Simulation summary

palladium in place of an tungsten atom in amorphous WSi$_2$ (avg. over sites) was studied in DFT-r2SCAN (remark: a learned potential made the glass), where its Bader charge of Pd equals -0.77 e, its Bader volume of Pd equals 16.9 Å³, its magnetic moment of Pd equals 0 μB and its distance from Pd to its nearest atom equals 2.41 Å.